{"formula": "Mg-Pd-Au compound Mg₂Pd₃Au₄", "sg": "C2/m", "xc": "r2SCAN", "⟨ε_2^inter⟩ (800–2500 nm)": 33}
{"formula": "FeIr8", "sg": "I4/mmm", "xc": "r2SCAN", "⟨ε_2^inter⟩ (800–2500 nm)": 106}